First-principles data

- Ge2PbC3 in P3m1: LDA electronic density of states near the Fermi level (within about 0.2 eV) 0.183 states/eV per atom